- added Na atom in a-SiCN:H (H content 39 at.%), Fermi level in the centre of the gap: r²SCAN (remark: not checked against measurements; the glass is a bond-switching model) stable charge state q 1 e
- additional thallium atom in the amorphous SiO2 matrix, Fermi level in the centre of the gap: PBEsol on r2SCAN geometries (remark: not checked against measurements; a learned potential made the glass) stable charge state q 1 e
- additional gallium atom in the amorphous Si2N2O matrix, Fermi level in the centre of the gap: PBEsol on r2SCAN geometries (remark: not checked against measurements; a learned potential made the glass; the guest binds to a flaw of the glass in some cells) stable charge state q 1 e
- interstitial Li in a-SiOₓ with stoichiometry parameter x = 1.75, Fermi level in the centre of the gap: DD-PBE0 on r2SCAN geometries (remark: not checked against measurements; the glass is a bond-switching model) stable charge state q 1 e
- additional aluminum atom in the amorphous Na2Si2O5 matrix, Fermi level in the centre of the gap: PBEsol on r2SCAN geometries (remark: not checked against measurements; a learned potential made the glass) stable charge state q 3 e
- Ge (Fd-3m), Ge vacancy at the 90° Shockley partial, Burgers vector 1/6⟨112⟩, line along ⟨110⟩, glide plane (111), core structure: glide set, with the double-period reconstruction, one defect per 16.1 Å of line: HSE06 on r2SCAN geometries (remark: not checked against measurements; an electronic state is unsure) most stable charge state at the dislocation core with the Fermi level at mid-gap -1 e, equilibrium charge state q in the bulk for E_F = E_VBM + E_g/2 -2 e, (0/-1) transition level above the bulk valence band maximum for the defect at the dislocation core 0.32 eV, (-1/-2) transition level above the bulk valence band maximum for the defect at the dislocation core 0.47 eV, bulk defect level (0/-1) above E_v 0.23 eV, bulk defect level (-1/-2) above E_v 0.34 eV
- Si (Fd-3m), Mg on Si's site at the Lomer edge dislocation, Burgers vector 1/2⟨110⟩, line along ⟨110⟩, glide plane (001), core structure: 5/7 ring, one defect per 15.4 Å of line: HSE06 on r2SCAN geometries (remark: not checked against measurements; the crystal between the cell's cores is strongly sheared) most stable charge state at the dislocation core with the Fermi level at mid-gap -1 e, equilibrium charge state q in the bulk for E_F = E_VBM + E_g/2 -1 e, (-1/-2) transition level above the bulk valence band maximum for the defect at the dislocation core 0.66 eV, bulk defect level (+1/0) above E_v 0.24 eV, bulk defect level (0/-1) above E_v 0.45 eV, bulk defect level (-1/-2) above E_v 0.81 eV
- additional potassium atom in the amorphous In2O3 matrix, Fermi level in the centre of the gap: r2SCAN+rVV10 on r2SCAN geometries (remark: not checked against measurements; a learned potential made the glass) stable charge state q 1 e